When Hf<sub>0.5</sub>Zr<sub>0.5</sub>O<sub>2</sub> in the tetragonal P42/nmc structure with Sr replacing 9.38% of the cations, charge-balanced by vacancies on 4.69% of the O sites (no applied stress, one SQS realization with cell contents Zr<sub>15</sub>Hf<sub>14</sub>Sr<sub>3</sub>O<sub>61</sub>) is calculated with DFT (PBEsol) (remark: not checked against measurements; the tetragonal cell is distorted, and is tetragonal only on average; the cell is held, and may deform if free; nearer to cubic than to tetragonal), the mean high-frequency relative permittivity is 5.19.

When HfO<sub>2</sub> in the tetragonal P42/nmc structure with Ca replacing 6.25% of the cations, charge-balanced by vacancies on 3.12% of the O sites (lattice-matched to the polar phase's (111) plane under -2% biaxial strain, own minimum-energy orientation, cation disorder from a single Hf<sub>30</sub>Ca<sub>2</sub>O<sub>62</sub> SQS) is calculated with DFT (PBEsol) (remark: not checked against measurements; the tetragonal cell is distorted, and is tetragonal only on average), the mean high-frequency relative permittivity is 5.00.

We ran HSE06 hybrid DFT on Pca2_1 HfO<sub>2</sub>:(La,Sc) with 6.25% La and 6.25% Sc on the cation sublattice and 3.12% charge-compensating V_O on the O sublattice (no applied stress, one SQS realization with cell contents Hf<sub>28</sub>La<sub>2</sub>Sc<sub>2</sub>O<sub>62</sub>) (remark: not checked against measurements) and found that its mean high-frequency relative permittivity is 4.36.

When Ti-doped m-ZrO<sub>2</sub> (P21/c), 6.25 cat% Ti (no applied stress, one SQS realization with cell contents Zr<sub>30</sub>Ti<sub>2</sub>O<sub>64</sub>) is calculated with DFT (PBEsol) (remark: not checked against measurements), the mean high-frequency relative permittivity is 5.42.